Calculated properties

With LDA, we obtain for Pb<sub>2</sub>Zr<sub>2</sub>Se<sub>3</sub>Te<sub>3</sub> (space group Amm2) (remark: doubtful: it includes the strain energy of another functional's geometry) a ΔH<sub>f</sub> of -0.6 eV atom⁻¹. With PBE, we obtain for Fe<sub>2</sub>CoNi (space group P4/mmm) a near-Fermi-level density of states (DOS, window half-width ≈ 0.2 eV) of 1.161 states/eV per atom and a maximum atom-resolved spin moment of 2.774 μB. Calculations on FePtNi<sub>6</sub> (space group P4/mmm) ((001) in-plane biaxial strain of +3%) with EAM (force field) yield an average volume per atom of 11 Å³ per atom. With LDA, we obtain for 6H-GeC (space group P6<sub>3</sub>mc) (initially P63mc, polymorph 2) an average volume per atom of 12 Å³ per atom.